Simulation summary

an O vacancy with added F near the interface of HfO2 on Si(001) (0.3 Å into the amorphous HfO2 from interface 1, the upper (001) face of Si against HfO2) was studied in r²SCAN (remark: one site in one model; the defect moves or rebonds away from this site; a nearby site is lower; not checked against measurements), where its binding energy (positive if bound) relative to interstitial F 6.0 Å into the amorphous HfO2 (Fermi level at the VBM of Si) equals 1.85 eV, its binding energy (positive if bound) relative to interstitial F 6.0 Å into the amorphous HfO2 (Fermi level at mid-gap of Si) equals 1.09 eV and its binding energy (positive if bound) relative to interstitial F 6.0 Å into the amorphous HfO2 (Fermi level at the CBM of Si) equals 0.33 eV.